Compound & Space group & Case & Theory & Result \\
\hline
InAl4N5 & Imm2 & under biaxial strain of -1% in the (001) plane & r2SCAN & d_max from Al to its first coordination shell 1.915 Å; out-of-plane strain normal to (001) 1.095 % \\
AlBNP & Pmc2_1 & - & r2SCAN & d_max from Al to its first coordination shell 1.908 Å \\
silver aluminum ditelluride & Pmn2_1 & - & r2SCAN & d_max from Al to its first coordination shell 2.739 Å \\
GaAlPSb & Pmm2 & - & r2SCAN & d_max from Al to its first coordination shell 2.619 Å \\
V5Al & Cmmm & at 20 GPa & r2SCAN & d_max from Al to its first coordination shell 2.960 Å; relative change in volume ΔV/V_0 -8.976 % \\
RuAl2 & Fddd & +1% biaxial strain in the (100) plane & r2SCAN & d_max from Al to its first coordination shell 2.748 Å; out-of-plane strain normal to (100) -0.490 % \\
ScAl3N4 & Amm2 & - & r2SCAN & d_max from Al to its first coordination shell 1.968 Å \\
Al4NP3 & Amm2 & under 12 GPa & r2SCAN & d_max from Al to its first coordination shell 2.222 Å; relative change in volume ΔV/V_0 -9.254 % \\
Hf2ZrGa3Al6 & Fmmm & under 4 GPa & r2SCAN & d_max from Al to its first coordination shell 2.954 Å; relative change in volume ΔV/V_0 -3.239 % \\
Mg3Hf2TiIr3Al3 & Imm2 & under biaxial strain of -0.75% in the (001) plane & r2SCAN & d_max from Al to its first coordination shell 3.245 Å; out-of-plane strain normal to (001) 0.976 % \\
AlPO4 & P21 & +1.2% biaxial strain in the (001) plane & HSE06 & d_max from Al to its first coordination shell 1.736 Å; out-of-plane strain normal to (001) -0.360 % \\
Al4AsSb3 & Amm2 & - & r2SCAN & d_max from Al to its first coordination shell 2.688 Å \\
InAlB2N4 & Pm & uniaxially strained by -1.5% along [001] & r2SCAN & d_max from Al to its first coordination shell 1.962 Å; mean lateral strain ε_lat 0.371 % \\
Ni2CuAl3 & Cmmm & at 20 GPa & r2SCAN & d_max from Al to its first coordination shell 2.818 Å; relative change in volume ΔV/V_0 -9.403 % \\
Al2NP & Pmc2_1 & under biaxial strain of -1% in the (010) plane & r2SCAN & d_max from Al to its first coordination shell 1.969 Å; out-of-plane strain normal to (010) 0.747 % \\
Al4SiGe3P4 & Cm & under biaxial strain of -1% in the (001) plane & r2SCAN & d_max from Al to its first coordination shell 2.477 Å; out-of-plane strain normal to (001) 0.557 % \\